DFT results

Ba$_4$Cu$_3$O$_6$(SeO$_3$) [R3m, #160], ion: O, by: vacancy, directions: 3
functional: a learned potential (on structures that it relaxed and DFT didn't)
E$_m$(V_O) for 3D percolation (MLIP): 0.23 eV

SmY$_3$Ti$_4$O$_{14}$ [R$\bar{3}$m, #166], ion: O, by: vacancy, directions: 3
functional: a learned potential (on structures that it relaxed and DFT didn't)
E$_m$(V_O) for 3D percolation (MLIP): 0.57 eV

CdZnO$_2$ [I$\bar{4}$2d, #122], ion: O, by: vacancy, directions: 3
functional: a learned potential (on structures that it relaxed and DFT didn't)
E$_m$(V_O) for 3D percolation (MLIP): 0.89 eV

BiNiO$_3$ [R3c, #161], ion: O, by: vacancy, directions: 3
functional: a learned potential (on structures that it relaxed and DFT didn't)
E$_m$(V_O) for 3D percolation (MLIP): 0.71 eV

N-phase NaNbO$_3$, ion: O, by: vacancy, directions: 3
functional: a learned potential (on structures that it relaxed and DFT didn't)
E$_m$(V_O) for 3D percolation (MLIP): 0.48 eV

Sr$_2$AlVO$_6$ [Fm$\bar{3}$m, #225], ion: O, by: vacancy, directions: 3
functional: a learned potential (on structures that it relaxed and DFT didn't)
E$_m$(V_O) for 3D percolation (MLIP): 0.58 eV

Ba$_2$BiCuO$_6$ [Fm$\bar{3}$m, #225], ion: O, by: vacancy, directions: 3
functional: a learned potential (on structures that it relaxed and DFT didn't)
E$_m$(V_O) for 3D percolation (MLIP): 0.91 eV

KTaO3 [Pm-3m], ion: O, by: vacancy, directions: 3
functional: a learned potential (on structures that it relaxed and DFT didn't)
E$_m$(V_O) for 3D percolation (MLIP): 0.98 eV